| compound | space group | case | theory | remark | result |
|---|---|---|---|---|---|
| reduced-density amorphous InGaZnO₄ (ρ = 5.53 g cm⁻³) | - | O atom (bonded to 1 In, 1 Ga and 1 Zn; 2.55 Å from the defect) at an O vacancy (charge +2; the missing O was bonded to 2 Ga and 1 Zn; nearest metals Ga at 1.8 Å, Zn at 2.0 Å, Ga at 2.1 Å, Ga at 3.3 Å and Ga at 3.7 Å) | r2SCAN | not checked against measurements; a learned potential made the glass; without the cell's charged background, about 0.2 eV higher per unit of positive charge; with the core hole its sign may differ | initial-state O 1s core-level shift (CLS) from the mean O binding energy in the defect-free film -0.18 eV; initial-state chemical shift of the O 1s XPS binding energy from the same atom's defect-free value -0.07 eV |
| cubic Y2O3 | Ia-3 | vacancy of O, net spin 0 μB at charge 0 and 1 μB at charge -1 | r2SCAN | the host also self-traps holes; such values missed their lab check | PL band width W(0 K) for hole capture by the -1 state 0.46 eV |
| S substituting for Al at the Σ5 (310)[001] symmetric tilt grain boundary in IrAl with the CsCl structure | - | one solute atom per 0.85 nm² | RPBE | not checked against measurements; the solute relaxes over 1 Å off that site | segregation energy at the most stable site, relative to a substitutional site in bulk IrAl (negative = favorable segregation) -2.31 eV |
| dissociative electron ionisation of an isolated WOCl₄(C₂H₄) molecule into WOCl₄⁺, neutral C₂H₄ and 2 outgoing electrons | - | - | PBE0-D3(BJ)//ωB97X-D3(BJ) | not checked against measurements | 0 K thermochemical limit for the reaction 10.52 eV |
| gaseous V(NH2) | - | name: amidovanadium | ωB97X-D3(BJ) | - | internuclear separation R(V–N) 1.879 Å |
| BN (boron nitride) | F4̄3m, cubic | F_N, neutral, 1e20 defects/cm³ | PBEsol (partly with r2SCAN force constants) + T-matrix and Boltzmann transport | the same calculation in r2SCAN missed its lab check; from a small supercell, whose images affect the defect strongly; rough, as a distortion around the defect is nearly unstable | average inverse relaxation time for phonon-defect scattering at 3 THz (force-constant change ΔK only) 0.90 ns⁻¹; average inverse relaxation time for phonon-defect scattering at 4 THz (force-constant change ΔK only) 4.8 ns⁻¹; average inverse relaxation time for phonon-defect scattering at 6 THz (force-constant change ΔK only) 490 ns⁻¹; average inverse relaxation time for phonon-defect scattering at 8 THz (force-constant change ΔK only) 23 ns⁻¹; average inverse relaxation time for phonon-defect scattering at 12 THz (force-constant change ΔK only) 100 ns⁻¹; average inverse relaxation time for phonon-defect scattering at 16 THz (force-constant change ΔK only) 130 ns⁻¹ |
| aqueous conversion of [Bi(C2H3O2)(H2O)6]²⁺ (dodecahedral, singlet, ligand bound by 2 carboxyl O) to [Bi(C2H3O2)(H2O)7]²⁺ (square antiprismatic, singlet, ligand bound by 1 carboxyl O) | - | balanced by liquid water; ligand, in any protonation state: acetate | LC-ωPBE-D3(BJ)/SMD//B3LYP-D4 with no outer waters | not checked against measurements | standard free energy change ΔG° at 25 °C 20.2 kJ mol⁻¹ |
| amorphous 4:2:3 indium-gallium-zinc oxide | - | O atom (bonded to 3 In and 1 Zn at 1.99 to 2.28 Å), defect-free, quenched sample 4 | LAK on r2SCAN geometries | such values missed their lab check; a learned potential made the glass | NQCC C_Q for ¹⁷O 2.09 MHz |
| Gd-doped polar orthorhombic ZrO₂ (Pca2₁) with Gd on 6.25% of cation sites and charge-compensating vacancies on 1.56% of O sites | - | (001) film at -1% biaxial strain, one quasi-random Zr30Gd2O63 cell, uniform polarization reversal with oxygen crossing the cation planes, through Pbcm | r2SCAN | the same calculation in r2SCAN+rVV10 missed its lab check; real films switch at far lower fields | intrinsic coercive field for forward switching, from the steepest slope of the energy path 17.1 MV/cm; intrinsic coercive field for backward switching, from the steepest slope of the energy path 15.7 MV/cm |
| α-cristobalite SiO2(101) with 4.9 single silanols per nm² | - | C atom (in C12H15HfO; bonded to 3 C and Hf; one of 2 alike) of the adsorbed product of the step O-Hf(MeCp)2(OMe)* + H2O + H2O → O-Hf(MeCp)2(OH)* + MeOH + H2O (earlier: Hf(MeCp)2Me(OMe) binds at O-H and loses Me as CH4), coverage 0.61 per nm² | r2SCAN ΔSCF on r2SCAN+rVV10 geometries | not checked against measurements; the product may have lower forms | core-level C 1s binding-energy shift (relative to C bonded to 3 C and Hf in gaseous Hf(MeCp)2Me(OMe)) 0.53 eV; initial-state part of the C 1s shift (relative to C bonded to 3 C and Hf in gaseous Hf(MeCp)2Me(OMe)) 1.04 eV; final-state (screening) part of the C 1s shift (relative to C bonded to 3 C and Hf in gaseous Hf(MeCp)2Me(OMe)) -0.51 eV |
| β-trisilicon tetranitride | - | nearest-neighbor Oᵢ–C_Si pair, charge -1, spin 1/2, about C1 symmetry, nucleus: N with 3 Si at 1.73 to 1.75 Å, 2.75 Å from the atom with the most spin | HSE06 | this charge is never the stable one | p-orbital spin population in the atom's PAW sphere 0.019 electrons |
| Si(100)-(2×1), with one H on each dimer atom | - | band of the symmetric C-H stretch of CH3 bonded to C (one mode per cell) at the reacting site after the step Si-H* + Hf(NEtMe)4 → Si-NEtMe* + HfH(NEtMe)3, 1.2 nm² cell | PBEsol | not checked against measurements; the product may have lower forms; rough, from few k-points | in-plane IR intensity per cell (x + y) 4.0 km/mol |
| pristine Cu(111) | - | surface Cu atom (bonded to 9 Cu, and to Cl of the adsorbate; level with the adsorbate-free surface's top heavy atom; one of 10 alike) beside reacted SnCl4 (split into Cl2Sn (on Cu) and 2 × Cl (on Cu)), coverage 1.14 per nm² | PBEsol ΔSCF on r2SCAN+rVV10 geometries | its lab check passed, but had no case like this; other products may be lower | Fermi-referenced Cu 2p3/2 XPS binding energy calibrated to a single measured peak 932.62 eV; Cu 2p3/2 relative binding energy (substrate line set to zero) -0.19 eV |
| gaseous SiCl(NH2)3 | - | name: triaminochlorosilane | PBE0-D3(BJ)//ωB97X-D3(BJ) | not checked against measurements; the ion is at best metastable | AEA (anion consists of loosely bound fragments) -0.76 eV; VDE of the anion (dissociated into weakly bound fragments) 3.12 eV |
| amorphous 2:1:1 indium-gallium-zinc oxide | - | O atom (bonded to 3 In and 1 Ga; 3.45 Å from the defect) at interstitial H (charge -1; as H on metal; nearest metals In at 1.8 Å, Zn at 2.0 Å, In at 2.8 Å, In at 2.9 Å and Ga at 2.9 Å) | HSE06 on r2SCAN geometries | such values missed their lab check; a learned potential made the glass; usually not the lowest form at this charge | NQCC C_Q for ¹⁷O 4.23 MHz |
| gas-phase dissociative electron attachment e⁻ + Ir(Me-amd)(CO)2 → Ir(Me-amd)(CO)⁻ (rearranged) + CO | - | Me-amd: N,N'-dimethylacetamidinato | B2GP-PLYP-D3(BJ)//ωB97X-D3(BJ) | not checked against measurements | 0 K thermochemical limit for the reaction 1.66 eV |